r2SCAN+rVV10 predicts that ZrSiSe4 [P2/m] has a net moment of 0.00 μB per atom.
DFT (r2SCAN) predicts that ordered In0.8Al0.2P [I-4] has a net moment of 0.00 μB per atom.
DFT (r2SCAN) predicts that ScMgMn2Ge2 [P4mm] has a net moment of 0.00 μB per atom.
DFT (r2SCAN) gives ScZn2Ga [Cmcm] a net moment of 0.00 μB per atom.
DFT (r2SCAN) gives LiMnSe2 [I41/amd] a net moment of 1.00 μB per atom.
r2SCAN+rVV10 predicts that BiCu2InTe4 [P1] has a net moment of 0.00 μB per atom.
DFT (r2SCAN) predicts that Mn3Ir25 [R3] (remark: the magnetic order is undecided) has a net moment of 0.10 μB per atom.
DFT (r2SCAN) predicts that ClF5 [I4] has a net moment of 0.00 μB per atom.